First-principles data

At the LDA level, an ultrathin sheet of GeAs$_{2}$Te$_{4}$ (space group #166) (1-layer-thick film) shows an EA of 4.4 eV.
According to mTASK, a neutral selenium monovacancy (next to 1 Sn and 2 Ti) in a sheet of SnTi$_{2}$ZrSe$_{8}$ (24 atoms per supercell) (remark: doubtful) has an EA of 4.9 eV.
At the GAM level, the (11-20) surface of SrCuBi (space group P63/mmc) (9.2 Å film) shows an EA of 3.3 eV.
At the PBEsol level, a neutral platinum-on-hafnium antisite defect (next to 1 S and 5 Se) in a sheet of Pt$_{3}$Hf$_{2}$S$_{7}$Se$_{3}$ (30 atoms per supercell) (remark: doubtful) shows an EA of 4.7 eV.
At the r2SCAN level, ilmenite-type SnZnO$_{3}$(0001) (space group #148) (4.7 Å thick film) shows an EA of 3.8 eV.
At the HSE06 level, Pb$_{2}$SeTe(001) (space group #129) (12.6 Å thick film) shows an EA of 3.6 eV.
At the PBEsol level, the (010) surface of InGa3PAs3 (space group P1) (8.1 Å film) shows an EA of 4.0 eV.
At the r²SCAN+rVV10 level, the (110) surface of K2NiO2 (space group I4/mmm) (11.1 Å film) shows an EA of 2.6 eV.
At the r2SCAN level, cotunnite-type EuCl$_{2}$(010) (6.6 Å thick film) shows an EA of 2.6 eV.
At the HISS level, Zr$_{2}$N$_{2}$O(101) (space group #139) (11.3 Å thick film) shows an EA of 2.2 eV.
According to PBEsol, CoMgO$_{3}$(0001) (space group #148) (9.0 Å thick film) has an EA of 6.8 eV.
According to PBEsol, HgAg$_{2}$GeSe$_{3}$Te(010) (space group #8) (4.2 Å thick film) has an EA of 4.1 eV.
According to MS0, an ultrathin sheet of Zr$_{3}$Hf$_{2}$S$_{7}$Se$_{3}$ (space group #8) (number of layers: 2) has an EA of 5.1 eV.
According to PBEsol, BiScO$_{3}$(001) (space group #14) (11.3 Å thick film) has an EA of 2.6 eV.
At the PBEsol level, ScSH(11$\bar{2}$0) (space group #187) (3.5 Å thick film) shows an EA of 5.5 eV.
According to r²SCAN+SOC, the (010) surface of Y2ScN3 (space group Immm) (9.5 Å film) has an EA of 2.7 eV.
At the HSE06 level, In$_{2}$BaTe$_{4}$(100) (space group #97) (8.5 Å thick film) shows an EA of 3.7 eV.
According to HSE12, Li$_{6}$NCl$_{3}$(11$\bar{2}$0) (space group #164) (7.2 Å thick film) has an EA of 1.4 eV.
At the r²SCAN+rVV10 level, a sheet of InGa3Se4 (remark: doubtful) shows an EA of 4.0 eV.
According to vdW-DF2, HgCd$_{2}$S$_{3}$(010) (space group #36) (3.6 Å thick film) has an EA of 4.0 eV.
At the HSE06 level, arsenic at the selenium position in a sheet of HgTeSe$_{2}$ (1/24 substitution) shows an EA of 5.4 eV.
At the HSE06 level, ZnCsAs(010) (space group #12) (8.3 Å thick film) shows an EA of 1.4 eV.
At the HSE06 level, the (100) surface of AgCuF3 (space group Pnma) (11.1 Å film) (remark: doubtful) shows an EA of 4.7 eV.
At the HSE06 level, the (100) surface of Sr3AsBi (space group Pmmn) (4.8 Å film) shows an EA of 2.6 eV.
At the r2SCAN level, the (111) surface of vacancy-ordered double perovskite K2TiCl6 (space group Fm-3m) (16.9 Å film) shows an EA of 4.6 eV.
At the HSE06 level, an ultrathin sheet of Ga$_{4}$Te$_{2}$SeS shows an EA of 3.7 eV.
According to r2SCAN, CaLi$_{2}$I$_{4}$(110) (space group #12) (13.0 Å thick film) has an EA of 2.4 eV.
According to PBEsol, BiAuBaSe$_{3}$(010) (space group #11) (8.5 Å thick film) (remark: doubtful: the cells may differ in a second way, such as a distortion that only some of them made, so their differences needn't come from the stated change) has an EA of 4.4 eV.
At the r²SCAN+rVV10 level, a sheet of Mg3H4Si2O9 (space group P31m) (2 layers) (remark: doubtful) shows an EA of 0.6 eV.
At the r2SCAN level, the (110) surface of RbAgC2 (space group P4/mmm) (9.5 Å film) shows an EA of 2.3 eV.
According to HSE06, AgLa$_{3}$O$_{6}$(110) (space group #10) (12.7 Å thick film) has an EA of 3.9 eV.
At the LDA level, PbScIO$_{6}$(11$\bar{2}$0) (space group #149) (5.4 Å thick film) shows an EA of 5.0 eV.